| formula | system | method | distance of closest approach between Re and Mo atoms [Å] | sheet deformation energy [eV] |
|---|---|---|---|---|
| one Re atom on free-standing monolayer 1H-MoS2 with O in place of one S of the upper face | at the transition state for passing through | r2SCAN+rVV10 | 2.33 | 7.42 |